Calculated properties

| Compound | Space group | Method | Remark | Mean electron mass [m_e] |
|---|---|---|---|---|
| monoclinic Sr$_{2}$Ca$_{2}$Mg$_{2}$Sb$_{3}$As | Cm | r2SCAN+D3(BJ) | - | 0.30 |
| trigonal PbCdSSe | P3m1 | LDA | doubtful | 0.20 |